First-principles data

NbPd (No. 129)
functional: HSE06
computed band gap: 0.00 eV